walstromite (BaCa₂O₉Si₃), (100) surface plane, terminated by O over O and O by r2SCAN => filled surface states above valence top 0.10 eV, empty surface states below conduction bottom 0.33 eV, tensile surface stress averaged over directions 1.5 N/m
rhombohedral cobalt metastannate in R3c, (112̄0) surface plane, terminated by O over O and O by r²SCAN+U => filled surface states above valence top 0.55 eV, empty surface states below conduction bottom 0.11 eV, tensile surface stress averaged over directions 1.5 N/m
RhBO3 in R-3c, (0001) surface, ending in half a plane of Rh over BO3 by r2SCAN => filled surface states above valence top 0.20 eV, empty surface states below conduction bottom 1.10 eV, tensile surface stress averaged over directions -2.3 N/m
hexagonal CaLa₄O₁₃Si₃ in P6₃, (101̄0) surface plane, terminated by O over O and SiO by r2SCAN => filled surface states above valence top 0.69 eV, empty surface states below conduction bottom 0.94 eV, tensile surface stress averaged over directions 0.8 N/m
tetragonal arsenic pentoxide, (100) surface plane, terminated by 2 O over As by r2SCAN => filled surface states above valence top 0.41 eV, tensile surface stress averaged over directions 0.3 N/m
NaH in Fm-3m, (100) surface, ending in NaH over NaH by r2SCAN => filled surface states above valence top 0.18 eV, tensile surface stress averaged over directions 0.5 N/m
alpha-ferrous sulfate, (110) surface plane, terminated by O over S and 2 O by r²SCAN+U => filled surface states above valence top 0.13 eV, tensile surface stress averaged over directions 0.4 N/m
triclinic C₂₁H₁₃CdNO₄ in P1̄, (11̄0) surface plane, terminated by O (out of O₂H) over 2 H, CH, OH (out of O₂H) and H by r²SCAN+rVV10 => filled surface states above valence top 0.58 eV, tensile surface stress averaged over directions -0.3 N/m
rhombohedral Mn₃O₇Zn in R3̄, (101̄4) surface plane, terminated by half a layer of O over O, half a layer of Zn, Mn, half a layer of O and Mn by r²SCAN+U => filled surface states above valence top 0.28 eV, empty surface states below conduction bottom 0.62 eV, tensile surface stress averaged over directions -0.2 N/m
tetragonal Bi₄F₂OSr₈ in I4/mmm, (101) surface plane, terminated by half a layer of SrO over Sr by r²SCAN+rVV10 => filled surface states above valence top 0.16 eV, empty surface states below conduction bottom 0.30 eV, tensile surface stress averaged over directions 0.2 N/m
Ba2HgS3 in Pnma, (100) surface, ending in Ba over S (out of HgS), Ba, S, Hg (out of HgS) and S by r²SCAN+rVV10 => filled surface states above valence top 0.13 eV, empty surface states below conduction bottom 0.46 eV, tensile surface stress averaged over directions -0.1 N/m
monoclinic B₄Ba₅F₂O₁₀ in C2/c, (101̄) surface plane, terminated by Ba over O by r2SCAN => filled surface states above valence top 0.24 eV, tensile surface stress averaged over directions 0.0 N/m